DFT results

compound	symmetry	functional	remark	enthalpy of mixing ΔH_mix from the P3̄m1 end members TiS₂ and TiO₂ [meV atom⁻¹]
Ti₃S₅O	P31m	r2SCAN+D3(BJ)	doubtful: the cell and its end members may not have kept one structure	22.68